DFT results

Q: What does DFT (PBE) give for the (11-20) Pb2SSe surface in R-3m, No. 166 (4.3 Å film)?
A: The electron affinity is 3.16 eV.